Simulation summary

Q: What does r²SCAN give for layered hexagonal (held flat) ZnO with Ca on 8.33% of the cation sites (clamped to the wurtzite phase's (0001) plane at +2% biaxial strain, one quasi-random Zn44Ca4O48 cell) (remark: not checked against measurements)?
A: The energy relative to the wurtzite film is 133.3 meV per formula unit.

Q: What does PBEsol give for Al0.75Sc0.25N with 6.25% cation-site Hf doping compensated by 2.08% cation-site vacancies in the layered-hexagonal (h-BN-type) phase, layers held planar (film constrained in plane to the (0001) net of the wurtzite phase, equibiaxial strain -1%, alloy modeled by one Al32Sc12Hf3N48 SQS) (remark: not checked against measurements)?
A: The energy relative to the wurtzite film is 211.0 meV per formula unit.

Task: estimate the r²SCAN result for planar-constrained hexagonal h-AlN with 8.33% of the cations replaced by Zn and 8.33% by Zr (film constrained in plane to the (0001) net of the wurtzite phase, equibiaxial strain +3%, alloy modeled by one Al40Zn4Zr4N48 SQS) (remark: not checked against measurements).
Answer: energy relative to the wurtzite film 179.8 meV per formula unit

Task: estimate the r²SCAN result for planar-constrained hexagonal h-AlN with 16.7% of the cations replaced by Zn and 16.7% by Si (film constrained in plane to the (0001) net of the wurtzite phase, equibiaxial strain -1%, alloy modeled by one Al32Zn8Si8N48 SQS) (remark: not checked against measurements).
Answer: energy relative to the wurtzite film 570.1 meV per formula unit

Q: What does r²SCAN give for AlN with 6.25% cation-site Zr doping compensated by 2.08% cation-site vacancies in the layered-hexagonal (h-BN-type) phase, layers held planar (film constrained in plane to the (0001) net of the wurtzite phase, equibiaxial strain +3%, alloy modeled by one Al44Zr3N48 SQS) (remark: not checked against measurements)?
A: The energy relative to the wurtzite film is 149.5 meV per formula unit.

Q: What does r2SCAN+rVV10 give for planar-constrained hexagonal h-AlN with 8.33% of the cations replaced by Ca and 8.33% by Hf (film constrained in plane to the (0001) net of the wurtzite phase, equibiaxial strain -3%, alloy modeled by one Al40Ca4Hf4N48 SQS) (remark: not checked against measurements)?
A: The energy relative to the wurtzite film is 591.1 meV per formula unit.

Q: What does LDA give for yttrium-doped Al0.67Sc0.33N, hexagonal BN-like polymorph with planarity enforced, 16.7% cation-site doping (film constrained in plane to the (0001) net of the wurtzite phase, equibiaxial strain +1%, alloy modeled by one Al24Sc16Y8N48 SQS) (remark: not checked against measurements)?
A: The energy relative to the wurtzite film is 85.9 meV per formula unit.

Q: What does r²SCAN give for planar-constrained hexagonal h-AlN with 16.7% of the cations replaced by Mg and 16.7% by Si (film constrained in plane to the (0001) net of the wurtzite phase, equibiaxial strain 0%, alloy modeled by one Al32Mg8Si8N48 SQS) (remark: not checked against measurements)?
A: The energy relative to the wurtzite film is 438.9 meV per formula unit.

Q: What does PBEsol give for layered hexagonal (held flat) GaN with Ca on 16.7% of the cation sites and Zr on 16.7% of the cation sites (clamped to the wurtzite phase's (0001) plane at -2% biaxial strain, one quasi-random Ga32Ca8Zr8N48 cell) (remark: not checked against measurements)?
A: The energy relative to the wurtzite film is 383.3 meV per formula unit.

Q: What does LDA give for planar-constrained hexagonal h-GaN with 8.33% of the cations replaced by Zn and 8.33% by Ti (film constrained in plane to the (0001) net of the wurtzite phase, equibiaxial strain 0%, alloy modeled by one Ga40Zn4Ti4N48 SQS) (remark: not checked against measurements)?
A: The energy relative to the wurtzite film is 462.1 meV per formula unit.

Q: What does r2SCAN+rVV10 give for planar-constrained hexagonal h-AlN with 8.33% of the cations replaced by Mg and 8.33% by Si (film constrained in plane to the (0001) net of the wurtzite phase, equibiaxial strain -3%, alloy modeled by one Al40Mg4Si4N48 SQS) (remark: not checked against measurements)?
A: The energy relative to the wurtzite film is 666.8 meV per formula unit.